## Pb4SeTe3 (Pm), Sn substituting for Pb (site 3 of 4), 1 in 16
LDA results
substitution energy: 0.3 eV

## CaYSc2Se4 (P2/m), Zr substituting for Ca, 1 in 4
HSE06 results
substitution energy: 1.9 eV

## InGa7Te3Se5 (P3m1, #156), cadmium atom occupying a gallium lattice site (site 3 of 7), 1 in 21
r2SCAN+D3(BJ) results
substitution energy: 1.1 eV

## Sr3GeO (Imma, #74), silicon atom occupying a germanium lattice site, 1 in 8
LDA results
remark: doubtful: it includes the strain energy of another functional's geometry
substitution energy: 0.5 eV

## SnGe11 (P1, #1), arsenic atom occupying a germanium lattice site (site 9 of 11), 1 in 33
PBEsol results
substitution energy: 0.5 eV

## V4Co5Sb5 (I-4, #82), molybdenum atom occupying a vanadium lattice site, 1 in 8
PBEsol results
substitution energy: 0.9 eV

## TiTaPtAl3 (Amm2, #38), iridium atom occupying a platinum lattice site, 1 in 6
MACE-MPA-0 (machine-learned potential) results
substitution energy: 0.5 eV

## Mg2Pd4In3 (P-3m1), Ni substituting for Pd (14-fold site), 1 in 16
PBEsol results
substitution energy: 0.9 eV

## NbSeO5 (P1, #1), tantalum atom occupying a niobium lattice site (6-fold site), 1 in 4
HSE06 results
substitution energy: -0.7 eV

## H6AlO4I (C2/c, #15), tellurium atom occupying an iodine lattice site, 1 in 4
PET-OMat-S (machine-learned potential) results
substitution energy: 2.0 eV

## Hf3Te2 (I4/mmm, #139), vanadium atom occupying a hafnium lattice site (10-fold site), 1 in 15
r²SCAN results
remark: doubtful: it includes the strain energy of another functional's geometry
substitution energy: 0.7 eV

## ZrTa5Al2C4 (P-3m1, #164), tungsten atom occupying a tantalum lattice site (site 3 of 3), 1 in 20
HSE06 results
substitution energy: 2.1 eV

## HfTa3C3 (R3m, #160), titanium atom occupying a tantalum lattice site (site 3 of 3), 1 in 12
HSE06 results
substitution energy: 0.0 eV

## InGa4Al3As8 (Pm, #6), silicon atom occupying a gallium lattice site (site 4 of 4), 1 in 16
HSE06 results
remark: doubtful: it includes the strain energy of another functional's geometry
substitution energy: 2.0 eV

## KScRu2O6 (Imm2, #44), bismuth atom occupying a ruthenium lattice site, 1 in 6
MACE-MPA-0 (machine-learned potential) results
substitution energy: -0.2 eV

## Bi3InSe6 (Cm, #8), silicon atom occupying a bismuth lattice site (site 1 of 3), 1 in 9
rVV10 results
substitution energy: 1.0 eV

## BaPtZn3 (I4mm), Ag substituting for Zn (5-fold site), 1 in 15
PET-OMAD-S (machine-learned potential) results
substitution energy: 0.1 eV

## 1T-vanadium diselenide, aluminum atom occupying a vanadium lattice site, 1 in 9
rVV10 results
substitution energy: 0.5 eV

## Zr5In (P-62m, #189), cadmium atom occupying an indium lattice site, 1 in 6
PBEsol results
substitution energy: 0.6 eV

## Pd7GaAs2Te2 (I4/mmm), Se substituting for Te, 1 in 4
r2SCAN+SOC results
remark: doubtful: it includes the strain energy of another functional's geometry
substitution energy: 0.2 eV

## Zr5Ge3N (P6_3/mcm, #193), boron atom occupying a nitrogen lattice site, 1 in 4
optB88-vdW results
remark: doubtful: it includes the strain energy of another functional's geometry
substitution energy: 2.9 eV

## As5P (Aem2, #39), tellurium atom occupying a phosphorus lattice site, 1 in 6
MACE-MPA-0+D3(BJ) (machine-learned potential) results
substitution energy: 0.1 eV

## Zn2SiO4 (I-42d), W substituting for Si, 1 in 4
r²SCAN results
substitution energy: 5.6 eV

## YRuSi (P4/nmm), Ti substituting for Ru, 1 in 8
PBEsol results
substitution energy: 1.1 eV

## Hf3Zr2C3N2 (Cm), H substituting for C (site 1 of 3), 1 in 9
r2SCAN+SOC results
remark: doubtful: it includes the strain energy of another functional's geometry
substitution energy: 1.8 eV

## V7Rh (I4/mmm, #139), chromium atom occupying a vanadium lattice site (next to 1 Rh and 13 V), 1 in 28
r²SCAN results
substitution energy: 0.2 eV

## chalcopyrite magnesium silicon arsenide, antimony atom occupying a silicon lattice site, 1 in 16
PET-OMAD-S+D3(BJ) (machine-learned potential) results
substitution energy: 1.0 eV

## Lu3Au3Sb4 (I-43d, #220), hafnium atom occupying a lutetium lattice site, 1 in 12
PBEsol results
remark: doubtful
substitution energy: 1.7 eV

## La3Pd5Si (C2/m), Cu substituting for Pd (12-fold site), 1 in 20
optB88-vdW results
remark: doubtful: it includes the strain energy of another functional's geometry
substitution energy: 1.1 eV

## SnZrCl6 (R-3), Ag substituting for Sn, 1 in 4
LDA results
remark: doubtful: it includes the strain energy of another functional's geometry
substitution energy: 2.3 eV

## Be3ZnTe4 (P-43m, #215), gold atom occupying a beryllium lattice site, 1 in 12
SOGGA results
remark: doubtful: it includes the strain energy of another functional's geometry
substitution energy: 1.1 eV

## SrPt3P (C2/m, #12), palladium atom occupying a platinum lattice site (12-fold site), 1 in 18
SevenNet-0 (machine-learned potential) results
substitution energy: -0.1 eV